Calculated properties

Within LAK on r²SCAN geometries, an O atom (bonded to 1 In and 2 Ga; 2.65 Å from the defect) at interstitial H (charge +1; as a hydroxyl; nearest metals Ga at 2.5 Å, In at 2.7 Å, Zn at 2.7 Å, In at 2.9 Å and Ga at 2.9 Å) in a-In–Ga–Zn–O with cation ratio In:Ga:Zn = 1:2:1 (remark: such values missed their lab check; a learned potential made the glass) is found to have a ¹⁷O quadrupolar coupling constant C_Q of 4.62 MHz.